At the r2SCAN+rVV10 shifted to the HSE06 gap level, KRaVS<sub>4</sub> (P2<sub>1</sub>/m) shows a theoretical absorption onset energy minus bandgap of 0.19 eV, a direct optical absorption onset E<sub>onset</sub> at 10 μm⁻¹ of 2.92 eV, an α<sub>dir</sub>(589 nm) of 0.00 per μm and an ideal solar cell efficiency for a 0.5 μm thick absorber with direct absorption only of 8.0 %.